Calculated properties

crystal  symmetry  case  method  remark  result  measured
NbIrCo  Cmcm, #63  -  r2SCAN  -  lattice parameter a 4.231 Å; lattice parameter b 7.329 Å; c 5.345 Å; theoretical density 13.79 g/cm^3; mean distance to the closest neighbouring atom 2.519 Å; average nearest-neighbor distance around Nb (CN = 11) 2.671 Å  -
CoPt₂Cu (100)  I4/mmm, #139  t_film = 5.7 Å  PBEsol  -  work function 5.3 eV  -
Ta2WVS8  P3m1  Sb substituting for S (site 6 of 8), 1 in 24  r2SCAN+D3(BJ)  -  maximum atom-resolved spin moment 1.022 μ_B  -
CaPd4Bi2  P42/mnm  (100) surface, 4.0 Å film  HSE06  -  calculated band gap Eg 0.0 eV  -
Na₄TcO₅  I4, #79  -  r2SCAN  -  DOS within ~0.4 eV of EF 0.385 states/eV per atom  -
VSi₂  I4/mmm, #139  -  OFR2  -  DOS within ~0.4 eV of EF 0.426 states/eV per atom  -
Sc3ZrGe2C2  P3m1  Hf substituting for Zr, 1 in 4  PBEsol  -  substitution energy -0.1 eV  -
Pd₃NiSi₄  Pm, #6  -  PBEsol  -  DOS within ~0.4 eV of EF 0.291 states/eV per atom  -
NbMo2Al8  C2/m  -  HSE06  -  calculated band gap Eg 0.0 eV  -
InAl2P3  Cc  (010) surface, 11.9 Å film  PBEsol  -  surface energy 0.8 J m⁻²  -
Mg₂ZnO₃  P3̄m1, #164  Ag_Zn center, 1 out of 4  PBEsol  -  M_tot per cell 0.999 μ_B; maximum atom-resolved spin moment 0.428 μ_B  -
Y2CuSe  Cmcm  (100) surface, 15.4 Å film  LDA  -  DOS within ~0.2 eV of EF 0.807 states/eV per atom  -
Na₄UO₅  I4/m, #87  neutral V_Na center, 40-atom supercell, referenced to the pure elements  PBEsol  -  energy of formation 3.8 eV  -
AuAl  I4/mcm, #140  -  PBEsol  -  calculated band gap Eg 0.0 eV  AuAl (monoclinic B31, P21/m): band gap = 0 eV (metallic, no gap)
Mg₇YZn₅  Cm, #8  neutral Zn_Mg center (next to 7 Mg, 1 Y and 6 Zn), 26-atom supercell, referenced to the pure elements  PBEsol  -  energy of formation 0.1 eV  -
Sr₂TaO₄ (100)  I4/mmm, #139  t_film = 4.0 Å  r2SCAN  -  DOS within ~0.2 eV of EF 0.444 states/eV per atom  -
Ta₃Mo₂  I4/mmm, #139  neutral Hᵢ center, 25 atoms/cell  r2SCAN  -  maximum host-atom displacement 0.054 Å  -
Sr2ZrTiO6  I4/m  (100) surface, 5.6 Å film  PBEsol  -  calculated band gap Eg 3.6 eV  -
BaPtAuAs₂  P4/nmm, #129  neutral Pt_As center (5-fold site), 30-atom supercell, referenced to the pure elements  HSE06  doubtful: it includes the strain energy of another functional's geometry  energy of formation 1.4 eV  -
Hf₂TaSSe₅  -  Nb_Ta center in a sheet, 1 out of 5  r2SCAN  -  lattice parameter a 3.651 Å; lattice parameter b 19.08 Å; separation of the outermost nuclei along the surface normal 3.277 Å; mean distance between the dopant and its 6 nearest neighbours 2.649 Å; ΔA_atom/A_atom 0.180 %  -
ordered KI₀.₇₅Cl₀.₂₅  Pm3̄m, #221  -  LDA  -  cell volume per atom 37 Å3/atom  -
ordered Hf₀.₄Zr₀.₆S₁.₄Se₀.₆  Cm, #8  -  GW (G₀W₀@r2SCAN)  -  calculated band gap Eg 1.5 eV  -
Ca₂La₂Ru  P4/mmm, #123  neutral V_Ca center (12-fold site), 30-atom supercell, referenced to the pure elements  PBEsol  -  energy of formation 1.0 eV  -
CrMn₂AuN  P2, #3  As_Au center, 1 out of 6  HISS  -  M_tot per cell 0.465 μ_B; maximum atom-resolved spin moment 3.730 μ_B  -